First-principles data

When CdNa$_{2}$S$_{2}$ [No. 156] is calculated with BLYP, the m$_{h}$* (harmonic average over directions) is 0.493 m_0. We ran LDA on aluminium phosphide [No. 136] (biaxially strained by -1.5% in the (100) plane) and found that its calculated lowest direct band-gap energy E$_{dir}$ is 1.885 eV. In the lab, unstrained AlP (zincblende, F-43m) shows a smallest direct gap of 3.62 eV (298 K). When InSn [Pmmn] is calculated with PBEsol, the mass per unit volume is 7.489 g/cc. We ran SOGGA on As$_{2}$GaSb [No. 166] (remark: without LO-TO splitting) and found that its highest-frequency Γ mode without LO–TO splitting is 179 cm⁻¹. When Ag2Zn [I4/mmm] (+1.2% biaxial strain in the (100) plane) is calculated with PBEsol (remark: without LO-TO splitting), the highest-frequency Γ mode without LO–TO splitting is 172 cm⁻¹. When Al$_{2}$AuMg$_{4}$Pt$_{3}$ [No. 5] is calculated with r2SCAN+SOC, the average DOS within approximately ±0.4 eV of the Fermi level is 0.300 states/eV per atom. When BaSr3Ag4In4 [Pm] is calculated with r2SCAN, the ΔE$_{f}$ is -0.4 eV per atom. When AgNi$_{2}$PdSn$_{2}$ [No. 65] is calculated with AM05, the volume per atom is 17 A^3/atom. We ran r2SCAN on BiGaGe$_{2}$Te$_{5}$ [No. 8] and found that its m$_{h}$* (harmonic average over directions) is 0.145 m_0. We ran PBEsol on O$_{9}$PbSi$_{4}$ [No. 5] and found that its volume per atom is 11 A^3/atom. We ran SevenNet-l3i5 (machine-learned potential) on MgS$_{4}$V$_{2}$ [No. 12] (with the lattice vectors of MgV$_{2}$Se$_{4}$) (remark: without LO-TO splitting) and found that its highest-frequency Γ mode without LO–TO splitting is 322 cm⁻¹. We ran vdW-DF-cx on ordered PtSi$_{0.75}$Ge$_{0.25}$ [No. 6] ([001] axis strained uniaxially by -3%) and found that its average DOS within approximately ±0.2 eV of the Fermi level is 0.240 states/eV per atom.